DFT results

Crystal, Symmetry, Theory, Hill shear modulus [GPa], E_VRH [GPa], Maximum zone-centre vibrational frequency of the computational cell [1/cm], Na2SO4–Na2SeO4 mixing energy (Fddd endmembers as reference) [meV per atom], Poisson's ratio ν_H in the Hill approximation, Longitudinal wave velocity of the polycrystalline aggregate [km/s]
Na4SeSO8, No. 22, GGA-PBE, 20.46, 52.21, 1041, 3.309, 0.276, 4.845